Calculated properties

GGA-PBEsol predicts that the Cs4CrTe4 (1 1 0) surface (I-42m, tetragonal) (10.6 Å thin film) has a surface energy of 0.21 J/m².
r²SCAN+rVV10 gives a neutral vacancy on the C sublattice (VC) (next to 1 Cr and 5 Ta) in Ta5CrC6 (P-1, triclinic) (supercell size: 36 atoms) a density of states within about 0.4 eV of the Fermi level of 0.301 states/eV per atom, a spin polarisation near the Fermi level of 7.12 %, a net spin moment of the cell of 6.707 μB and a largest spin moment on one atom of 2.363 μB.